Calculated properties

At the rev-vdW-DF2 level, the reaction TiH(N(CH3)2)2Cl* → Ti(N(CH3)2)2Cl* + H* on Al-terminated γ-TiAl(110) shows a TS Ti···H distance (bond cleavage) of 2.56 Å, a magnitude of the imaginary frequency at the transition state in the rigid-slab approximation of 369 cm-1, a Q$_{ads}$^TS (Bader, net) of -1.52 e and a change in forward activation energy on including zero-point energy of -0.05 eV. At the rev-vdW-DF2 level, the reaction TiHI3* + H* → TiI3* + H2* on Al-terminated Al3Ti(110) (remark: the saddle is only one stage's, and another may be higher; DFT didn't follow the whole path) shows a TS Ti···H distance (bond cleavage) of 2.52 Å, a r‡(H–H), forming bond of 0.77 Å, a magnitude of the imaginary frequency at the transition state in the rigid-slab approximation of 268 cm-1, a Q$_{ads}$^TS (Bader, net) of -0.91 e and a change in forward activation energy on including zero-point energy of -0.03 eV. According to rev-vdW-DF2, the reaction TiH* → Ti* + H* on N/Ti-terminated TiN(100) has a TS Ti···H distance (bond cleavage) of 4.01 Å, a magnitude of the imaginary frequency at the transition state in the rigid-slab approximation of 80 cm-1, a Q$_{ads}$^TS (Bader, net) of 0.08 e and a change in forward activation energy on including zero-point energy of -0.03 eV.